ZrTiO4 (Cmmm), -0.75% uniaxial deformation along [001]
functional: PBE
longest center-to-vertex distance in the Ti coordination polyhedron: 2.004 Å
mean strain normal to the load axis: 0.254 %